r²SCAN run on wurtzite gallium(III) nitride [P6_3mc, no. 186], N interstitial (N(i)), charge +2, C1 but nearly Cs symmetry, local vibrational mode: the 3rd highest of 3, an asymmetric Ga-N-Ga stretch, in a phonon gap finished: fraction of the mode's kinetic energy localized on the defect's N atom = 0.71, fractional contribution to the mode kinetic energy from a Ga neighbour 2.07 Å away from the N of the defect = 0.05, fractional contribution to the mode kinetic energy from a Ga neighbour 2.10 Å away from the N of the defect = 0.04, polar angle θ of the displacement relative to c (defect N) = 37 degrees
r²SCAN run on alpha-quartz SiO2 [P3221], C on Si's site next to Zr on Si's site, charge 0, C1 symmetry, local vibrational mode: the 5th highest of 5, mostly of atoms other than the defect's C, in a phonon gap (remark: the structure may be metastable in r2SCAN; may lie within the host's longitudinal optical band) finished: fractional contribution to the kinetic energy of the mode from one oxygen atom located 1.42 Å from the defect carbon = 0.31, KE(O)/KE(mode) for O at 1.39 Å from defect C (higher ratio of 2 such atoms) = 0.23, fractional contribution of a nearby silicon atom to the kinetic energy of the mode (greater of 2 such contributions) = 0.15, fraction of the mode's kinetic energy on a nearby Si atom (smaller contribution of 2 such atoms) = 0.13, fraction of the mode's kinetic energy localized on the defect's C atom = 0.06, mode kinetic energy fraction on O at 1.39 Å from the defect C atom (lower value of 2 such neighbors) = 0.03
r²SCAN run on monoclinic IGZO [P2/m, no. 10], N-W pair (NO–WIn), Ga and Zn ordered in rows, charge +2, Cs symmetry, local vibrational mode: the only one, mainly a stretch of W-N finished: fraction of the mode's kinetic energy localized on the defect's N atom = 0.86, fractional contribution to the mode kinetic energy from a W neighbour 1.80 Å away from the N of the defect = 0.04
r²SCAN run on bixbyite indium(III) oxide [Ia-3, no. 206], C-H pair (C(O)–H(i)), charge +1, C1 symmetry, local vibrational mode: the 6th highest of 6, in a phonon gap (remark: may lie within the host's longitudinal optical band) finished: fractional contribution to the kinetic energy of the mode from one indium atom located 2.07 Å from the defect hydrogen = 0.03
r²SCAN run on beta-Ga2O3 [C2/m], Be on Ga's site next to S on O's site, charge +3, at a 6-fold site of Ga and a 4-fold site of O, C1 but nearly Cs symmetry, local vibrational mode: the 2nd highest of 3, an asymmetric O-S-O stretch (remark: the structure may be metastable in r2SCAN) finished: KE(O)/KE(mode) for O at 1.58 Å from defect S (higher ratio of 2 such atoms) = 0.40, fraction of the mode's kinetic energy localized on the defect's S atom = 0.32, mode kinetic energy fraction on O at 1.58 Å from the defect S atom (lower value of 2 such neighbors) = 0.16, fraction of the mode's kinetic energy localized on the defect's Be atom = 0.03
r²SCAN run on monoclinic HfO2 [P21/c], Si on Hf's site next to interstitial N, charge +3, C1 symmetry, local vibrational mode: the 4th highest of 4 (remark: may lie within the host's longitudinal optical band) finished: fraction of the mode's kinetic energy localized on the defect's N atom = 0.04
r²SCAN run on c-silicon, Bi-F pair (Bi(Si)–F(i)), charge 0, C3v symmetry, local vibrational mode: the only one, mainly a stretch of Si-F finished: fraction of the mode's kinetic energy localized on the defect's F atom = 0.55, fractional contribution to the mode kinetic energy from a Si neighbour 1.72 Å away from the F of the defect = 0.34, angular deviation from ⟨111⟩ of the motion of the fluorine atom in the defect = 0 degrees
r²SCAN run on α-Al2O3 [R-3c], C on Al's site next to C on Al's site, charge +2, Ci symmetry, local vibrational mode: the 5th highest of 6, mostly of atoms other than the defect's C and C finished: KE(O)/KE(mode) for O at 1.32 Å from defect C (higher ratio of 2 such atoms) = 0.17, mode kinetic energy fraction on O at 1.32 Å from the defect C atom (lower value of 2 such neighbors) = 0.17, KE(O)/KE(mode) for O at 1.31 Å from defect C (higher ratio of 2 such atoms) = 0.16, mode kinetic energy fraction on O at 1.31 Å from the defect C atom (lower value of 2 such neighbors) = 0.16, KE(O)/KE(mode) for O at 1.27 Å from defect C (higher ratio of 2 such atoms) = 0.15, mode kinetic energy fraction on O at 1.27 Å from the defect C atom (lower value of 2 such neighbors) = 0.15